Task: estimate the r²SCAN molecular dynamics result for the recoil ejection of AlCl2 from the surface of initially bare Al(110), then modified (added Cl: 8.9 per nm²) (kick along the outward normal to the group AlCl2 as a whole, which has 2 Al-Cl bonds to the surface and whose Al lies 1.66 Å below the highest atom, 0.90 nm² cell at 0 K, one trajectory after a recoil of 3.123 eV) (remark: may be off, as the trajectory didn't conserve energy well).
Answer: polar angle of the AlCl3 flight direction upon escape from the surface 63 °, E_∥ of AlCl3 as it clears the surface 0.34 eV, rovibrational kinetic energy of AlCl3 as it clears the surface 0.11 eV, substrate kinetic energy as AlCl3 escapes from the surface 0.63 eV and largest slab-atom displacement at the moment the ejected AlCl3 comes clear 0.89 angstrom